Calculated properties

| Crystal | Space group | Case | Theory | Result |
|---|---|---|---|---|
| zinc-blende aluminum arsenide | - | copper replacing aluminum, charge state -2 | r²SCAN | Bader charge of As (mean over 4 atoms 2.4 Å from the defect's centre) -1.79 e; Bader charge of Al (mean over 11 atoms 4.0 Å from the defect's centre) 2.01 e |
| CuAu-I ordered InGaAs2 | P-4m2 | Be on Ga's site next to Te on As's site, In and Ga in alternate (001) planes (the real alloy is mostly random), charge 0 | r²SCAN | Bader charge of As (mean over 2 atoms 2.9 Å from the defect's centre) -0.96 e; Bader charge of As (one atom 3.0 Å from the defect's centre) -0.97 e; Bader charge of Ga (one atom 3.5 Å from the defect's centre) 0.66 e; Bader charge of In (mean over 2 atoms 3.5 Å from the defect's centre) 0.70 e; Bader charge of Ga (mean over 2 atoms 4.2 Å from the defect's centre) 0.68 e; Bader charge of In (one atom 4.3 Å from the defect's centre) 0.71 e |
| zinc-blende gallium arsenide | F-43m, #216 | pair made of antisite arsenic on the gallium sublattice and tellurium replacing arsenic, charge +1, atom: As with 3 As at 2.46 Å and 3 Ga at 3.08 Å, part of the defect | r²SCAN | Bader charge of As (ground state) 0.08 e; change in the Bader charge of As (from the perfect crystal) 0.75 e |
| 4H-SiC | P63mc | As on Si's site next to C on Si's site, 4H polytype, charge +1, on the Si site with 4 C at 1.88 to 1.89 Å, atom: As with 4 C at 1.92 to 1.98 Å, part of the defect | r²SCAN | Bader charge of As (ground state) 1.28 e |